Simulation summary

When Sr<sub>2</sub>Zn<sub>3</sub>Al<sub>5</sub> (P-4m2, No. 115) (+1.5% biaxial strain parallel to (110)) is calculated with GGA-PBEsol (remark: doubtful), the electronic density of states near the Fermi level (within about 0.2 eV) is 0.361 states/eV per atom.
When Ga4TeSe3 (P63mc) (+1.5% uniaxial strain along [1-100]) is calculated with rev-vdW-DF2, the calculated E<sub>g</sub>^dir is 0.230 eV.
We ran GGA-PBEsol on Ta3Ti2W3 (Immm) (+0.8% uniaxial strain along [001]) and found that its electronic density of states near the Fermi level (within about 0.2 eV) is 1.072 states/eV per atom, its energy relative to the unstrained structure is 0.675 meV per atom and its σ (uniaxial, tension positive) is 1.660 GPa.
When NbRhNi2 (P4/mmm) is calculated with GGA-PBEsol, the ΔE<sub>f</sub> is -0.39 eV atom⁻¹.